DFT results

According to PBEsol ΔSCF on r²SCAN+rVV10 geometries, a C atom (bonded to 3 H and O; one of 4 alike) of intact adsorbed Ti(OMe)4 on a-SiO2 (4.1 OH/nm²) (adsorbed at an areal density of 0.69/nm²) (remark: its lab check passed, but had no case like this; one small patch, and a learned potential made the glass; the surface is metastable, as it has a lower form) has a C 1s core-level binding energy (CLBE, from the surface's pre-adsorption vacuum level, aligned to one measured peak) of 292.00 eV.